| crystal | space group | functional | remark | energy of mixing ΔE_mix (reference states: LaScTa₂O₈ and LaScNb₂O₈, both in space group I4̄) [meV atom⁻¹] |
|---|---|---|---|---|
| tetragonal LaScTaNbO₈ | #82 | r²SCAN | doubtful: the cell and its end members may not have kept one structure | -1.087 |